Calculated properties

HSEsol gives a two-dimensional (2D) nanosheet of MgMn2O8 in P-3m1, no. 164 (layer count 2) a computed bandgap of 2.92 eV.

PBEsol predicts that YGaF6 in Fm-3m, no. 225 has a shear modulus (VRH average) of 39.27 GPa, a modulus of elasticity (Hill average) of 103.5 GPa, an elastic tensor component C11 of 238.0 GPa, an elastic tensor component C12 of 22.97 GPa and an elastic tensor component C44 of 16.85 GPa.